First-principles data

HSE06 ΔSCF on r2SCAN geometries run on glassy InGaZnO4, In atom (with a share of the trapped electrons; neighbours O at 2.14, 2.17, 2.18 and 2.23 Å; nearest metal In at 2.70 Å; 1.75 Å from the defect) at an O vacancy (charge 0; the missing O was bonded to 2 In and 1 Zn; nearest metals In at 1.8 Å, In at 1.8 Å, Zn at 2.9 Å, Zn at 3.4 Å and Ga at 3.6 Å) (remark: not checked against measurements; a learned potential made the glass) finished: indium 3d core-level binding energy minus its mean value in the film without defects = -0.78 eV